First-principles data

| compound | space group | system | theory | remark | result |
|---|---|---|---|---|---|
| clean alpha-Al$_{2}$O$_{3}$ (1$\bar{1}$02) | - | ordered monolayer of the alcohol C18H38O (R-OH → RO* + H*, R = octadecyl, H* on a surface anion) | optB88-vdW on rev-vdW-DF2 geometries | not checked against measurements; a small difference, which magnifies errors | reaction energy per added molecule (on going from 2.74 to 4.11 per nm², negative if favourable) -4.3 eV |
| tetragonal SrTiO3 | I4/mcm | Au on Ti's site, net spin 1 μB at charge -2 and 0 μB at charge -3 | DFT (r2SCAN) | one charge is never the lowest (negative U); depends on the cell's size; may include a distortion of the host itself; this method missed its lab check | transition level above valence band (-2/-3) 1.73 eV; transition level below conduction band (-2/-3) 0.57 eV |
| clean Ir(111) | - | band of the rock of CH3 bonded to Ir (2 modes per cell) at the reacting site before the step Me* → CH2* + H* (earlier: Me is adsorbed alone), lateral cell size 1.0 nm² | rev-vdW-DF2 | such values missed their lab check in r2SCAN+rVV10 | harmonic wavenumber (intensity-weighted mean) 742 cm-1 |
| interstitial H near the HfO$_{2}$/Ge(001) interface | - | 0.2 Å into the amorphous HfO2 from interface 1, the upper (001) face of Ge against HfO2, bonded to 1 O at charge +1, bonded to 1 O at charge -1 | DFT (r2SCAN) | one site in one model; shallow levels aren't counted; includes a wider rearrangement of the stack | stable charge across the gap of Ge 1 e |
| GeSe with an amorphous structure | - | reaction Ge-Ge + HF → Ge-F + H-Ge of one molecule with one Ge-Ge bond, one selected 2.62 Å bond with a low TS, the attacked Ge bonded to 2 Se and 2 Ge, the leaving Ge bonded to 1 Se and 2 Ge at 81° and 101° to the bond | r2SCAN+rVV10 | a learned potential made the glass; other bonds change too | zero-point correction to the transition-state energy (relative to the free gas and the empty glass) -0.09 eV; zero-point correction to the reaction energy (from the free gas and the empty glass) -0.01 eV |
| cubic gallium(III) arsenide | F$\bar{4}$3m | N_As substitutional defect at a 90° Shockley partial with As core, Burgers vector 1/6⟨112⟩, line along ⟨110⟩, glide plane (111), core structure: glide set, with the double-period reconstruction, one defect per 16.0 Å of line | dielectric-dependent r2SCAN hybrid on r2SCAN geometries | the same calculation in r2SCAN missed its lab check in Si | binding energy to the dislocation (positive if they attract, charge 0) 0.93 eV |
| complex of one arsenic vacancy and 2 hydrogen atoms near the interface of Al$_{2}$O$_{3}$ on the cation-terminated In$_{0.5}$Ga$_{0.5}$As(001) surface | - | d = 2.0 Å into In$_{0.5}$Ga$_{0.5}$As, measured from interface 1 (Al$_{2}$O$_{3}$ on the upper, cation-terminated (001) face of In$_{0.5}$Ga$_{0.5}$As) | hybrid DFT (HSE06) | one site in one model; the passivant doesn't stay bonded at the defect; its depth differs with its charge | net spin moment (charge state +2) 1 μB; largest Hirshfeld spin of one atom, on In (charge state +2) 0.26 μB |
| diamond cubic elemental silicon | - | selenium–bismuth defect pair (Se$_{\mathrm{Si}}$–Bi$_{\mathrm{Si}}$), charge 0, spin 1/2, about C3v symmetry, nucleus: Si with 3 Si at 2.33 to 2.34 Å and 1 Se at 2.44 Å, with the most spin, mean of 3 alike | hybrid DFT (HSE06) | probably depends on the cell's size; the isotropic part lacks core polarization | principal ²⁹Si hyperfine value (smallest in size) -9.47 MHz; principal ²⁹Si hyperfine value (middle in size) -9.62 MHz; principal ²⁹Si hyperfine value (largest in size) -44.5 MHz |
| orthorhombic titanium disilicide | Fddd | randomly distributed substitutional Mo on Ti sites, 11.9 defects per 100 lattice sites, i.e. 36% of the Ti sublattice | DFT (PBEsol) | - | root-mean-square displacement of the atoms from their lattice sites 0.03 Å; largest principal strain against the perfect crystal at equal volume (in any cell, uncertain by up to 2 points) 1.0 % |
| SiH$_{2}$I$_{2}$* dissociation into SiH$_{2}$I* and I* on the Si-terminated (112) surface of tetragonal WSi$_{2}$ with 6.4 preadsorbed Br atoms per nm² | - | simulation cell of 1.24 nm² in the surface plane | rev-vdW-DF2 | this method missed its lab check on clean surfaces' barriers; the layer has a lower arrangement that the search missed; the surface itself rearranges; the layer rearranges into a higher form than its reference, and a lower one may exist; it binds differently on the clean surface | energy of the transition state less that on the clean surface, both relative to the gas 1.87 eV |
| amorphous In-Zn-O with In:Zn = 1:2 | - | In atom (bonded to 6 O at 2.14 to 2.30 Å), pristine, quenched model 3 | LAK on r2SCAN geometries | such values missed their lab check, which had only other elements; a learned potential made the glass | quadrupole coupling C_Q of ¹¹⁵In 213 MHz |
| isolated Co atom adsorbed at the B-type ledge of Mg(0001) (triangular microfacet geometry) | - | - | transition-state theory on r2SCAN+rVV10 | this method missed its lab check on barriers; the search for paths was incomplete; the adatom is metastable, as it's lower once it enters or rearranges the surface; a saddle lies slightly off the traced path; the prefactor is assumed, and may be tenfold off; only a scale, as the barrier is under 3 kT | rate per path of descending the step by exchange (25 °C) 1.1e+12 s⁻¹; rate per path of descending the step by exchange (100 °C) 1.2e+12 s⁻¹; rate per path of descending the step by exchange (250 °C) 1.5e+12 s⁻¹; rate per path of descending the step by exchange (400 °C) 1.6e+12 s⁻¹ |
| interface between Si$_{4}$O$_{5}$N$_{2}$ and Si(001) | - | Si dangling bond (backed by three Si, a model of the Pb1 centre) near the interface, 1.0 Å into the Si from interface 2, total charge +1, reaction: Si-H → H in one of that atom's back bonds | r2SCAN + transition-state theory with a kT/h prefactor | one path at one site in one model; the bonds that change differ from those named; the same calculation in HSE06 missed its lab check | log10 of the zero-point-corrected reverse rate per second (at 125 °C) 8.4; log10 of the zero-point-corrected reverse rate per second (at 400 °C) 10.5 |
| cation-deficient wurtzite AlN with 2.08% of cation sites vacant to compensate Hf on 6.25% of cation sites | - | film orientation (0001), -1% biaxial strain, single quasi-random Al$_{44}$Hf$_{3}$N$_{48}$ supercell, lowest unconstrained path located for switching 48 formula units | DFT (LDA) | not checked against measurements | switching barrier 85.4 meV per formula unit |
| polar o-phase (Pca21) HfO$_{2}$ (011) film with 8 layers of metal ions and vacuum on both sides | - | polar along c, each face carrying 3 NH in place of 3 O per 37 Å² | PBEsol on r2SCAN+rVV10 geometries | not checked against measurements; includes the effect of the field from its faces' net charge; the bare film is only metastable; it may have no barrier to the lower form; only metastable | energy change from the bare film (per O replaced by NH, taking up NH3 and giving off H2O, negative if favorable) 0.865 eV |
| amorphous In-Zn-O with In:Zn = 1:5 | - | O atom (bonded to 4 Zn at 1.88 to 2.02 Å) (the lower in coupling of 2 such), pristine, quenched model 6 | LAK on r2SCAN geometries | such values missed their lab check; a learned potential made the glass; the sign means little, as η is near 1 | quadrupole coupling C_Q of ¹⁷O -2.08 MHz |